DFT results

Q: What does HSE06+D3(BJ) give for an O vacancy near the interface of amorphous Al2O3 on monolayer WSe2 (1.7 Å into the amorphous Al2O3 from interface 1) (remark: one site in one model; shallow levels aren't counted; a lower structure may be missing)?
A: The lowest-energy charge state when the Fermi level lies at the monolayer WSe$_2$ valence-band edge is 2 e and the equilibrium charge state (E$_F$ at the 1L-WSe$_2$ CBM) is 0.00 e.